{"compound": "Ca3In2As4", "space_group": "C2/m", "method": "HSE06 hybrid DFT", "Γ-point frequency of the computational cell's topmost phonon branch [cm⁻¹]": 231.9}
{"compound": "MoSiGe", "space_group": "P3212", "method": "r2SCAN meta-GGA", "Γ-point frequency of the computational cell's topmost phonon branch [cm⁻¹]": 356.0, "mixing energy relative to MoSi2 and MoGe2 in the P6222 structure [meV per atom]": 32.72}
{"compound": "Ba2CaScSb2", "space_group": "P-4m2", "method": "r2SCAN meta-GGA", "Γ-point frequency of the computational cell's topmost phonon branch [cm⁻¹]": 211.7}
{"compound": "VWO5", "space_group": "P4/n", "method": "r²SCAN+D3(BJ)", "Γ-point frequency of the computational cell's topmost phonon branch [cm⁻¹]": 1012, "largest on-site spin moment [μB]": 0.746}